Simulation summary

Formula; System; Theory; Remark; Lower limit of log10 of the uptake rate on NH-covered TiN over that on SiOCH (150 °C); Upper limit of log10 of the uptake rate on NH-covered TiN over that on SiOCH (150 °C)
TiN(111), with a full layer of NH in the places of the next N versus methylated amorphous SiO2 (a model of SiOCH), with 2.8 Si-CH3 and 1.4 OH per nm²; "initial uptake of bis(ethylcyclopentadienyl)ruthenium after the inhibitor (dimethylamino)trimethylsilane (100 Pa; a layer with a one-molecule gap in each cell wherever it stays, which leaves SiOCH with none), precursor partial pressure 10 Pa"; transition-state theory on r2SCAN+rVV10 (no better than guessing on published processes); "this method missed its lab check on sticking probabilities; first steps on ideal surfaces, not a film's selectivity; one patch of a glass that a learned potential made; the limits are for a further step that takes 1 s or no time; the slab may have a lower form; this approach missed its lab check on selectivity; uptake on NH-covered TiN may be too low; uptake on SiOCH may be too high"; -10.7; -6.8